| Crystal | Case | Method | Remark | Result |
|---|---|---|---|---|
| aqueous cleavage of the Si-B bond of SiF3-BH3⁻ (a cluster model of boron-doped silicon) by HF | 1 M etchant, 3 more waters treated explicitly, associative channel | ωB97M-V/C-PCM//B3LYP-D4 | this method missed its lab check; the change with temperature is unreliable | log10 of the Eyring rate per bond in s⁻¹ (80 °C, 1 mol/L of etchant) -6.9 |
| hydrolytic splitting of the Ge–Ge bond of the Ge model cluster Ge(OH)$_3$-GeH$_3$ in water with the help of H$_3$PO$_4$ | 1 M etchant, 3 more waters treated explicitly, associative channel | LC-ωPBE-D3(BJ)/SMD//B3LYP-D4 | this method missed its lab check; the change with temperature is unreliable; ωB97M-V's barriers for Ge and SiGe are far above those from measured etch rates | log10 of the Eyring rate per bond in s⁻¹ (80 °C, 1 mol/L of etchant) -14.3; log10 of the Eyring rate per bond in s⁻¹ (160 °C, 1 mol/L of etchant) -11.2 |
| the aqueous cleavage of the Ti-O bond of Ti(OH)3-OTi(OH)3 (a cluster model of TiO2) by HF with H3O⁺ | 3 further explicit waters, etchant at 1 mol/L, its parts already together, a path on which the metal first binds the new group | ωB97M-V/C-PCM//B3LYP-D4 | this method missed its lab check; the change with temperature is unreliable; rough, as its top isn't a saddle; the metal has fewer neighbors than in many solids, so may react far more easily than its film; the metal may hold too few waters; ωB97M-V's barriers on metals are below measured ones; forms with a further bridge, which can be much lower, were left out | log10 of the Eyring rate per bond in s⁻¹ (80 °C, 1 mol/L of preassociated etchant) 0.7 |
| the aqueous cleavage of the Zr-O bond of Zr(OH)3-OSi(OH)3 (a cluster model of a silicate of Zr) by H2O2 (keeping its O-O bond) | 3 further explicit waters, etchant at 1 mol/L, a path on which the metal first binds the new group | PBE0-D3(BJ)/SMD//B3LYP-D4 | this method missed its lab check; the change with temperature is unreliable; the metal has fewer neighbors than in many solids, so may react far more easily than its film; the metal may hold too few waters; ωB97M-V's barriers on metals are below measured ones; forms with a further bridge, which can be much lower, were left out | log10 of the Eyring rate per bond in s⁻¹ (80 °C, 1 mol/L of etchant) 5.7 |
| aqueous HF/H$_3$O⁺ cleavage of the Si-H bond in Si(OH)$_3$-H | with 3 extra water molecules treated explicitly, 1 mol L⁻¹ preassembled etchant, via an associative pathway | r2SCAN-D4/SMD//B3LYP-D4 | this method missed its lab check; the change with temperature is unreliable | log10 of the Eyring rate per bond in s⁻¹ (80 °C, 1 mol/L of preassociated etchant) 2.4 |
| Si-Ge bond oxidation in an aqueous medium with H$_2$O$_2$ as the oxidizing agent (SiGe represented by a Si(GeH$_3$)(OH)$_2$-GeH$_3$ cluster) | microsolvated by 2 additional H2O, c(etchant) = 1 mol/L, oxidation in multiple steps | LC-ωPBE-D3(BJ)/SMD//B3LYP-D4 | this method missed its lab check; the change with temperature is unreliable; a lower path may exist; ωB97M-V's barriers for Ge and SiGe are far above those from measured etch rates | log10 of the Eyring rate per bond in s⁻¹ (80 °C, 1 mol/L of etchant) -4.3 |
| the aqueous cleavage of the Si-Si bond of Si(SiH3)2F-SiH3 (a cluster model of silicon) by NH2O⁻ | 3 further explicit waters, etchant at 1 mol/L, associative path | ωB97M-V/C-PCM//B3LYP-D4 | this method missed its lab check; the change with temperature is unreliable; rough, as its top isn't a saddle | log10 of the Eyring rate per bond in s⁻¹ (80 °C, 1 mol/L of etchant) 1.8 |
| hydrolysis of the Si–H bond of SiH(OH)$_2$-H in water | associative pathway in pure water, 3 extra explicit H2O | LC-ωPBE-D3(BJ)/SMD//B3LYP-D4 | this method missed its lab check; the change with temperature is unreliable | log10 of the Eyring rate per bond in s⁻¹ (80 °C, in pure water) -3.8; log10 of the Eyring rate per bond in s⁻¹ (160 °C, in pure water) -2.3 |
| aqueous oxidation of the Si-B bond of SiH2(OH)-BH3⁻ (a cluster model of boron-doped silicon) by H2O2 with HF | microsolvated by 3 additional waters, 1 M etchant with its components preassociated, oxidation in a single step | ωB97M-V/C-PCM//B3LYP-D4 | this method missed its lab check; the change with temperature is unreliable; another of the molecules may react from a side branch more easily; B3LYP-D4 and ωB97M-V disagree, so the saddle may be misplaced; probably too high, as this functional overestimates saddles with a long O-O bond | log10 of the Eyring rate per bond in s⁻¹ (80 °C, 1 mol/L of preassociated etchant) -6.9 |
| aqueous-phase H$_2$SO$_5$ oxidation of the SiH(OH)$_2$-SiH$_3$ cluster model of Si at its Si-Si bond | microsolvated by 3 additional waters, 1 M etchant with its components preassociated, oxidation in a single step | PBE0-D3(BJ)/SMD//B3LYP-D4 | this method missed its lab check; the change with temperature is unreliable | log10 of the Eyring rate per bond in s⁻¹ (80 °C, 1 mol/L of preassociated etchant) 0.3; log10 of the Eyring rate per bond in s⁻¹ (130 °C, 1 mol/L of preassociated etchant) 0.6 |
| Ge-Ge bond oxidation by aqueous H$_2$O$_2$ in wet etching of germanium (modeled as a Ge(OH)F$_2$-GeH$_3$ cluster) | microsolvated by 3 additional H2O, c(etchant) = 1 mol/L, oxidation in multiple steps | PBE0-D3(BJ)/SMD//B3LYP-D4 | this method missed its lab check; the change with temperature is unreliable; B3LYP-D4 and ωB97M-V disagree, so the saddle may be misplaced; a lower path may exist; ωB97M-V's barriers for Ge and SiGe are far above those from measured etch rates | log10 of the Eyring rate per bond in s⁻¹ (80 °C, 1 mol/L of etchant) -4.4 |
| wet-etch step in which aqueous HF$_2$⁻ breaks the Mo-O bond of the MoO$_3$ cluster model MoO$_2$(OH)-OMoO$_2$OH | 4 extra explicit H2O, [etchant] = 1 M, incoming ligand coordinates to the metal first | LC-ωPBE-D3(BJ)/SMD//B3LYP-D4 | this method missed its lab check; the change with temperature is unreliable; the metal has fewer neighbors than in many solids, so may react far more easily than its film; the metal may hold too few waters; ωB97M-V's barriers on metals are below measured ones; forms with a further bridge, which can be much lower, were left out | log10 of the Eyring rate per bond in s⁻¹ (80 °C, 1 mol/L of etchant) 8.8 |
| aqueous Hf-O scission with H$_2$O$_2$ as the etching species (no O-O cleavage, Hf(OH)F$_2$-OHf(OH)$_3$ cluster for HfO$_2$) | 3 extra explicit H2O, [etchant] = 1 M, incoming ligand coordinates to the metal first | LC-ωPBE-D3(BJ)/SMD//B3LYP-D4 | this method missed its lab check; the change with temperature is unreliable; the metal has fewer neighbors than in many solids, so may react far more easily than its film; the metal may hold too few waters; ωB97M-V's barriers on metals are below measured ones; forms with a further bridge, which can be much lower, were left out | log10 of the Eyring rate per bond in s⁻¹ (80 °C, 1 mol/L of etchant) 2.8 |
| the aqueous cleavage of the Si-Si bond of SiH(OH)-SiH2 in the ring SiH(OH)(SiH2)5 (a cluster model of amorphous silicon) by F⁻ | 3 further explicit waters, etchant at 1 mol/L, associative path | PBE0-D3(BJ)/SMD//B3LYP-D4 | this method missed its lab check; the change with temperature is unreliable; rough, as its top isn't a saddle | log10 of the Eyring rate per bond in s⁻¹ (80 °C, 1 mol/L of etchant) 3.4 |
| aqueous acid attack by H$_3$O⁺ on cluster-modeled InAs (In(OH)$_2$(H$_2$O)-AsH$_2$) with hydrolytic In-As bond rupture | 3 more waters included explicitly, 1 mol dm⁻³ etchant, proceeds by hydrolysis | LC-ωPBE-D3(BJ)/SMD//B3LYP-D4 | this method missed its lab check; the metal has fewer neighbors than in many solids, so may react far more easily than its film; the metal may hold too few waters; ωB97M-V's barriers on metals are below measured ones | log10 of the Eyring rate per bond in s⁻¹ (25 °C, 1 mol/L of etchant) -1.2 |
| aqueous Si-H hydrolysis of the SiGe model cluster SiH(GeH$_3$)(OH)-H by H2O | associative pathway in pure water, 3 extra explicit H2O | LC-ωPBE-D3(BJ)/SMD//B3LYP-D4 | this method missed its lab check; the change with temperature is unreliable | log10 of the Eyring rate per bond in s⁻¹ (80 °C, in pure water) -4.7; log10 of the Eyring rate per bond in s⁻¹ (160 °C, in pure water) -3.0 |
| Si–H bond breaking in the silicon cluster model SiH$_2$(SiH$_3$)–H by neutral HF and the H$_3$O⁺ cation in aqueous solution | 3 additional explicit water molecules, 1 M preassociated etchant, direct pathway without adduct formation | PBE0-D3(BJ)/SMD//B3LYP-D4 | this method missed its lab check; the change with temperature is unreliable | log10 of the Eyring rate per bond in s⁻¹ (80 °C, 1 mol/L of preassociated etchant) -2.7 |
| aqueous H$_2$O$_2$ + HF oxidation of the Si–H bond of Si(OH)$_3$-H | stepwise oxidation by 1 molar preassociated etchant with 3 added explicit waters | PBE0-D3(BJ)/SMD//B3LYP-D4 | this method missed its lab check; the change with temperature is unreliable | log10 of the Eyring rate per bond in s⁻¹ (80 °C, 1 mol/L of preassociated etchant) -3.0 |
| hydrolytic cleavage of the silicon–oxygen bond of the SiO$_2$ model compound Si(OH)F$_2$-OSiH$_3$ by H2O in an aqueous medium | no additional explicit waters, 1 M etchant, associative pathway | ωB97M-V/C-PCM//B3LYP-D4 | this method missed its lab check; the change with temperature is unreliable | log10 of the Eyring rate per bond in s⁻¹ (80 °C, in pure water) -5.9; log10 of the Eyring rate per bond in s⁻¹ (160 °C, in pure water) -3.4 |
| aqueous cleavage of the Sn-O bond of Sn(CH3)(OH)2-OSn(OH)2CH3 (a cluster model of a tin-oxo resist) by acetic acid | 3 extra explicit H2O, [etchant] = 1 M, incoming ligand coordinates to the metal first | r2SCAN-D4/SMD//B3LYP-D4 | this method missed its lab check; the change with temperature is unreliable; rough, as its top isn't a saddle; the metal has fewer neighbors than in many solids, so may react far more easily than its film; the metal may hold too few waters; ωB97M-V's barriers on metals are below measured ones; forms with a further bridge, which can be much lower, were left out | log10 of the Eyring rate per bond in s⁻¹ (80 °C, 1 mol/L of etchant) 7.3 |
| breaking of the silicon-silicon bond in SiH(SiH$_3$)$_2$-SiH$_3$ (a molecular model of silicon) by the F⁻ ion in water | etchant 1 mol dm⁻³, 1 additional explicit solvent water, associative mechanism | DLPNO-CCSD(T)/CBS//B3LYP-D4 plus ωB97M-V/SMD solvation | this method missed its lab check; the change with temperature is unreliable; with so few waters the barrier may be far off | log10 of the Eyring rate per bond in s⁻¹ (80 °C, 1 mol/L of etchant) -0.7 |
| Ge(GeH$_3$)$_3$-H + H$_2$O$_2$ + HF in water, oxidation at the Ge-H bond (cluster model of germanium) | microsolvated by 3 additional waters, 1 M etchant with its components preassociated, oxidation in a single step | ωB97M-V/C-PCM//B3LYP-D4 | this method missed its lab check; the change with temperature is unreliable; B3LYP-D4 and ωB97M-V disagree, so the saddle may be misplaced; probably too high, as this functional overestimates saddles with a long O-O bond; ωB97M-V's barriers for Ge and SiGe are far above those from measured etch rates | log10 of the Eyring rate per bond in s⁻¹ (80 °C, 1 mol/L of preassociated etchant) -11.6 |
| aqueous oxidation of the Si-B bond of Si(OH)3-BH3⁻ (a cluster model of boron-doped silicon) by HO2⁻ | single-step oxidation in 1 M etchant, 3 extra water molecules treated explicitly | DLPNO-CCSD(T)/CBS//B3LYP-D4 plus ωB97M-V/SMD solvation | this method missed its lab check; the change with temperature is unreliable; continuum solvation is poor at so high a charge | log10 of the Eyring rate per bond in s⁻¹ (80 °C, 1 mol/L of etchant) 1.3 |
| oxidation of the Si-Si bond of SiH$_2$(OH)-SiH$_3$ (Si cluster model) by H$_2$O$_2$(aq) with F⁻(aq) | stepwise oxidation by 1 molar preassociated etchant with 3 added explicit waters | LC-ωPBE-D3(BJ)/SMD//B3LYP-D4 | this method missed its lab check; the change with temperature is unreliable | log10 of the Eyring rate per bond in s⁻¹ (80 °C, 1 mol/L of preassociated etchant) -0.3 |